[MACE-MPA-0 (machine-learned potential)] Hf₇NbIn₄ (space group Cm): arithmetic mean of the Voigt and Reuss shear moduli = 45.39 GPa, VRH-averaged elastic modulus E = 120.0 GPa, maximum zone-centre phonon frequency ω_max of the modelled cell = 148.1 1/cm, VRH Poisson's ratio = 0.321, polycrystalline longitudinal elastic wave velocity vl = 3.856 km/s, polycrystalline shear wave velocity = 1.978 km/s
[MACE-MPA-0 (machine-learned potential)] Ni₄Zn₃Ge (space group I4/mmm): arithmetic mean of the Voigt and Reuss shear moduli = 51.73 GPa, VRH-averaged elastic modulus E = 138.8 GPa, elastic tensor component C11 = 210.8 GPa, elastic tensor component C12 = 86.82 GPa, elastic tensor component C13 = 136.7 GPa, elastic tensor component C33 = 167.9 GPa